First-principles data

1. goethite (ferric oxyhydroxide) (Pnma, No. 62): r2SCAN+U shear modulus 71 GPa, Young's modulus 178 GPa
2. LaPtBe4 (P-6m2): r2SCAN shear modulus 27 GPa, Young's modulus 75 GPa
3. trigonal As1 O3 Tl1 (P-31c, No. 163): r2SCAN+rVV10 shear modulus 32 GPa, Young's modulus 76 GPa
4. orthorhombic B2 Mg2 Rh1 (Immm, No. 71): r2SCAN shear modulus 72 GPa, Young's modulus 186 GPa
5. TlMn3O6 (C2/m): r2SCAN+rVV10 shear modulus 45 GPa, Young's modulus 116 GPa
6. hexagonal Au1 Ge1 Sc1 (P6_3mc, No. 186): r2SCAN shear modulus 50.7 GPa, Young's modulus 132 GPa
7. trigonal Al2 Cu1 Ni3 (P-3m1, No. 164): r2SCAN shear modulus 44.7 GPa, Young's modulus 124 GPa
8. monoclinic Cs1 Nb1 O5 Ti1 (C2/m, No. 12): r2SCAN shear modulus 38 GPa, Young's modulus 97 GPa
9. Mg3B2 (P63/mmc): r2SCAN shear modulus 53 GPa, Young's modulus 129 GPa
10. hexagonal B6 Gd2 Ir6 Os3 (P6/mmm, No. 191): r2SCAN shear modulus 120.7 GPa, Young's modulus 313 GPa
11. rhombohedral Be1 N2 W1 (R3m, No. 160): r2SCAN shear modulus 196 GPa, Young's modulus 485 GPa
12. B2 TiRu (Pm-3m, No. 221): r2SCAN shear modulus 118 GPa, Young's modulus 303 GPa
13. tetragonal C4 V5 (I4/m, No. 87): r2SCAN shear modulus 166 GPa, Young's modulus 406 GPa
14. A-type lanthana: r2SCAN+rVV10 shear modulus 46 GPa, Young's modulus 122 GPa
15. Sr2LaSiCl3 (P4/mmm): r2SCAN shear modulus 25 GPa, Young's modulus 61 GPa
16. ε-Au3In, without spin polarization: PBE shear modulus 18 GPa, Young's modulus 51 GPa